First-principles data

[LAK on r2SCAN geometries] amorphous InGaZnO4 (cooled at 270 K/ps), In atom (with a share of the trapped electrons; neighbours O at 2.15, 2.19, 2.33 and 2.42 Å; nearest metal Zn at 2.72 Å; 2.77 Å from the defect) at an O vacancy holding one H (charge -1; as H on metal; the missing O was bonded to 2 In and 2 Ga; nearest metals Ga at 2.1 Å, In at 2.4 Å, Ga at 2.4 Å, In at 2.8 Å and In at 3.2 Å) (remark: such values missed their lab check, which had only other elements; a learned potential made the glass; it may ionize in a larger cell; metals trap two of the electrons, and in HSE06 such forms are almost never as stable as charge +1; includes a lasting rearrangement of the glass): ¹¹⁵In quadrupolar coupling constant C_Q = -235 MHz, EFG asymmetry parameter η = 0.78